Simulation summary

[DFT-r2SCAN] Li3CeBi2 [P-3m1]: calculated band gap = 0.6 eV
[DFT-HSE06] Ag3(O2)F2 [C2/m]: calculated band gap = 0.6 eV
[DFT-HSE06] In3SbS6 [P2_1/m]: calculated band gap = 2.3 eV
[DFT-HSE06] C10H16Cl4CuN2 [P1]: calculated band gap = 2.9 eV
[DFT-HSE06] RbSc5S8 [C2/m]: calculated band gap = 2.5 eV
[DFT-HSE06] FeCm4OS6 [P6_3mc]: calculated band gap = 2.5 eV
[DFT-r2SCAN] Mg2Au3Zn5 [Cmc2_1]: calculated band gap = 0.0 eV
[DFT-HSE06] Pb3In2Cl8 [C2/m]: calculated band gap = 2.9 eV